Simulation summary

formula; symmetry; case; functional; result
L12 Pt3Sn; Pm-3m; -2% biaxial strain in the (001) plane; r2SCAN+SOC; "DOS within ~0.2 eV of E_F 0.283 states/eV per atom; mean carrier speed at the Fermi energy 2.914 10⁵ m/s; E_strain 10.66 meV/atom; mean in-plane normal stress in the tension-positive convention -5.575 GPa"
Ni3Ge; P63/mmc; -; GGA-PBEsol; DOS within ~0.2 eV of E_F 0.682 states/eV per atom
W2B3; Imm2; -; GGA-PBEsol; "DOS within ~0.2 eV of E_F 0.262 states/eV per atom; G_VRH 239.5 GPa; E_Hill 582.8 GPa; VRH Poisson's ratio 0.217; polycrystalline P-wave velocity 6.921 km/s; polycrystalline transverse sound velocity 4.162 km/s"
WH; P63/mmc; -4.5% biaxial strain in the (0001) plane, other dimensions held; HISS+SOC; "DOS within ~0.2 eV of E_F 0.235 states/eV per atom; mean carrier speed at the Fermi energy 4.950 10⁵ m/s; E_strain 97.39 meV/atom; mean in-plane normal stress in the tension-positive convention -44.85 GPa"